Simulation summary

Te2P2Se (#166)
functional: r²SCAN+D3(BJ)
calculated band gap E_g: 0.3 eV

hcp Al
functional: DFT (PBEsol)
lattice parameter a: 2.841 Å
c lattice constant: 4.667 Å
crystal density: 2.747 g/cm³
mean distance to the closest neighbouring atom: 2.841 Å
average bond length from Al to its 12 closest atoms: 2.847 Å
expt.: Al (fcc, Fm-3m): density 2.7 g/cm³

Mn2Mg2SeTe3 (#115)
functional: r²SCAN+rVV10
remark: not the ground state
V/N: 31 Å^3/atom

CuNiYLa (#38)
functional: DFT-LDA
remark: doubtful
Fermi-surface average of v_F: 2.962 10⁵ m/s

Cu6PtIrRh4 (#8)
functional: r²SCAN+SOC
DOS within ~0.4 eV of E_F: 1.020 states/eV per atom

SnPd5 (#12)
functional: r2SCAN meta-GGA
V/N: 16 Å^3/atom

InAsO4 (#82)
functional: DFT (PBEsol)
K_0: 15 GPa

Sc2S3 (#12), -2.25% [010] uniaxial strain
functional: DD-r²SCANH
calculated lowest direct band-gap energy E_dir: 2.478 eV
expt.: unstrained Sc2S3 (Fddd): band gap 2.8 eV

Al3PAsSb (#8), at p = 0.5 GPa
functional: PET-OMAD-S (machine-learned potential)
directionally averaged lattice thermal conductivity κ_L at 300 K: 26.70 W/m·K
average κ_L at 300 K (isotopically pure): 27.05 W/m·K

ZnFr4Sb2 (#166)
functional: PET-MAD-S 1.6 (machine-learned potential)
remark: without LO-TO splitting
ω_max(Γ): 299 cm^-1

ZrSi (#63)
functional: DFT (PBEsol)
intrinsic resistivity at 300 K: 27 μΩ cm
expt.: ZrSi (phase not stated): resistivity 49.4 μΩ cm (293 K)

CaSr (#166), lattice parameters set to BaCa values
functional: SOGGA11
DOS within ~0.2 eV of E_F: 1.423 states/eV per atom
Fermi-surface average of v_F: 4.436 10⁵ m/s
Drude ħω_p (rms average over x, y and z): 4.177 eV
ω_p (basal plane): 4.191 eV
Drude plasma energy ħω_p along the c axis: 4.151 eV
⟨ρλ⟩ (orientational average): 15.27 10⁻¹⁶ Ω m²

Sn2Hg3Se2Te3 (#160)
functional: HISS
calculated band gap E_g: 0.0 eV

AuLuGe (#186)
functional: HSE06 hybrid DFT
DOS within ~0.2 eV of E_F: 0.113 states/eV per atom

Cu2CaS2 (#164)
functional: r2SCAN meta-GGA
V/N: 17 Å^3/atom

MgBaPH (#186), (0001) in-plane biaxial strain of -3%
functional: DFT (PBEsol)
remark: without LO-TO splitting
ω_max(Γ): 1170 cm^-1

Ni2In-type CaH2 (P63/mmc), started as Cmcm
functional: DFT (PBEsol)
calculated band gap E_g: 0.4 eV

PbCoFeMo (#216)
functional: HSE06 hybrid DFT
total magnetic moment per atom: 1.2 Bohr magnetons per atom

PdPtTi2 (#123)
functional: r2SCAN meta-GGA
intrinsic resistivity at 300 K: 22 μΩ cm

Ga3GdO6 (#12)
functional: DFT (PBEsol)
total magnetic moment per atom: 0.7 Bohr magnetons per atom

PdSrH6 (#166)
functional: MACE-MPA-0 (machine-learned potential)
E_f: -0.3 eV atom⁻¹

GaAl3Fe2 (#5), ε_biax = +1% in the (001) plane, all other strains zero
functional: DFT (PBEsol)
calculated lowest direct band-gap energy E_dir: 0.619 eV

TiTaN (#157)
functional: r2SCAN meta-GGA
crystal density: 10.59 g/cm³
mean distance to the closest neighbouring atom: 2.110 Å
lattice parameter a: 5.230 Å
c lattice constant: 4.822 Å
⟨d⟩ from the Ti site to its 3 NNs: 2.089 Å

Pt2AlGa (P4/mmm)
functional: PET-OMat-S (machine-learned potential)
max. Γ phonon freq. (computed cell): 246.7 cm^-1